Simulation summary

Compound  Method  Remark  Activation barrier relative to the adsorbed reactant [eV]  ETS − E(gas-phase reactant) [eV]
surface reaction CH3NH2_ads → CH3_ads + NH2_ads on Mo3Si(110), Si termination  rev-vdW-DF2  this method missed its lab check  2.12  0.83